Simulation summary

crystal & symmetry & method & remark & result \\
\hline
Na$_4$Au$_2$CS & Amm2 & PW91 & doubtful & density of states within about 0.2 eV of the Fermi energy 0.048 states/eV per atom \\
NbMo$_2$ & Fmmm & revTPSS & - & density of states within about 0.2 eV of the Fermi energy 0.543 states/eV per atom; average electron speed at the Fermi level 7.593 10⁵ m/s \\